Ba<sub>3</sub>Pt<sub>2</sub>Zn<sub>4</sub> (space group C2/m) by r2SCAN meta-GGA => Pt–Zn nearest-neighbor distance 2.57 Å, Ba–Zn nearest-neighbor distance 3.29 Å
CsTl<sub>2</sub>NbSe<sub>4</sub> (space group I222) by HSE06 hybrid DFT => calculated minimum direct energy gap 0.73 eV, calculated E<sub>gap</sub> with SO coupling 0.21 eV, calculated lowest direct bandgap including spin-orbit interaction 0.63 eV
LiErSeS (space group R3m) by r2SCAN meta-GGA (remark: 4f levels left out) => energy above hull (E<sub>hull</sub>) 6 meV atom⁻¹, density 5.57 g/cm3
Ca4MgTe5 (space group R-3m) by r²SCAN+rVV10 => CBM effective mass 0.41 m_e